Computed values

At the ωB97X-D3(BJ) level, gaseous AsMe2(NiPr2) (name: (diisopropylamino)dimethylarsine) shows a zero-point vibrational energy of 7.376 eV.

At the r²SCAN ΔSCF on r²SCAN+rVV10 geometries level, a C atom (bonded to 3 H and C; one of 2 alike) of intact adsorbed acetylacetone (enol) on bare Cu(100) surface (coverage 0.99 per nm²) (remark: its lab check passed, but had no case like this) shows a binding energy of the C 1s photoemission line (zero at the Fermi level, calibrated using one measured line) of 284.65 eV.

At the ωB97X-D3(BJ) level, an intermediate of the gas-phase abstraction Ta(CH3)3Cl2 + SiCl3 → Ta(CH3)3Cl + SiCl4 (doublet, with both the old and the new bonds, off the path) shows a sum of atomic spin populations over the first reactant of 0.64.

At the rev-vdW-DF2 level, the reaction CH3CH(CH3)OH* → CH3CH(CH3)O* + H* on Ru(0001) precovered with 1.3 dmpd per nm² (1.59 nm² cell, dmpd: 2,4-dimethylpentadienyl) (remark: this method missed its lab check on clean surfaces' barriers; the clean surface's cell may differ in width) shows a change in transition-state energy from the clean surface, with both energies relative to the gas of 0.02 eV.